DFT results

[r2SCAN + spin-orbit coupling] GaLiCl4 (space group P21/c), electron carriers: thermoelectric power at 900 K and a carrier density of 1e+18 cm⁻³ = -600 uV/K, thermoelectric power at 900 K and a carrier density of 1e+19 cm⁻³ = -402 uV/K, thermoelectric power at 900 K and a carrier density of 1e+20 cm⁻³ = -213 uV/K, thermoelectric power at 900 K and a carrier density of 1e+21 cm⁻³ = -73 uV/K
[r2SCAN + spin-orbit coupling] alpha-Ti4Bi2O11, valence-band holes: thermoelectric power at 900 K and a carrier density of 1e+18 cm⁻³ = 749 uV/K, thermoelectric power at 900 K and a carrier density of 1e+19 cm⁻³ = 551 uV/K, thermoelectric power at 900 K and a carrier density of 1e+20 cm⁻³ = 353 uV/K, thermoelectric power at 900 K and a carrier density of 1e+21 cm⁻³ = 163 uV/K
[r2SCAN + spin-orbit coupling] TlC3H2S (space group P-1), valence-band holes: thermoelectric power at 900 K and a carrier density of 1e+18 cm⁻³ = 743 uV/K, thermoelectric power at 900 K and a carrier density of 1e+19 cm⁻³ = 545 uV/K, thermoelectric power at 900 K and a carrier density of 1e+20 cm⁻³ = 347 uV/K, thermoelectric power at 900 K and a carrier density of 1e+21 cm⁻³ = 147 uV/K
[r2SCAN + spin-orbit coupling] CuMgYP2 (space group P3m1), valence-band holes (remark: The undoped crystal's own electrons and holes change the coefficient by 10 μV/K or more up to 10¹⁹ per cm³ at 600 K and up to 10¹⁹ at 900 K, and the second set's often at heavier doping and lower temperature too. Those values hang on the gap, and on giving electrons and holes the same relaxation time. r2SCAN usually makes a gap too narrow. HSE06 gives these bands a gap of 0.77 eV): thermoelectric power at 900 K and a carrier density of 1e+18 cm⁻³ = 39 uV/K, thermoelectric power at 900 K and a carrier density of 1e+19 cm⁻³ = 152 uV/K, thermoelectric power at 900 K and a carrier density of 1e+20 cm⁻³ = 200 uV/K, thermoelectric power at 900 K and a carrier density of 1e+21 cm⁻³ = 79 uV/K
[HSE06 + spin-orbit coupling] InGa3N4 (space group P3m1), electrons: thermoelectric power at 900 K and a carrier density of 1e+18 cm⁻³ = -416 uV/K, thermoelectric power at 900 K and a carrier density of 1e+19 cm⁻³ = -225 uV/K, thermoelectric power at 900 K and a carrier density of 1e+20 cm⁻³ = -81 uV/K
[r2SCAN + spin-orbit coupling] HgC4N2H4Cl2 (space group C2/m), electrons: thermoelectric power at 900 K and a carrier density of 1e+18 cm⁻³ = -710 uV/K, thermoelectric power at 900 K and a carrier density of 1e+19 cm⁻³ = -512 uV/K, thermoelectric power at 900 K and a carrier density of 1e+20 cm⁻³ = -315 uV/K, thermoelectric power at 900 K and a carrier density of 1e+21 cm⁻³ = -129 uV/K
[r2SCAN + spin-orbit coupling] Li2GeO3 (space group Cmc21), electrons: thermoelectric power at 900 K and a carrier density of 1e+18 cm⁻³ = -558 uV/K, thermoelectric power at 900 K and a carrier density of 1e+19 cm⁻³ = -361 uV/K, thermoelectric power at 900 K and a carrier density of 1e+20 cm⁻³ = -175 uV/K
[HSE06 + spin-orbit coupling] TiCa2O4 (space group Pnma), electron carriers: thermoelectric power at 900 K and a carrier density of 1e+18 cm⁻³ = -627 uV/K, thermoelectric power at 900 K and a carrier density of 1e+19 cm⁻³ = -429 uV/K, thermoelectric power at 900 K and a carrier density of 1e+20 cm⁻³ = -237 uV/K, thermoelectric power at 900 K and a carrier density of 1e+21 cm⁻³ = -81 uV/K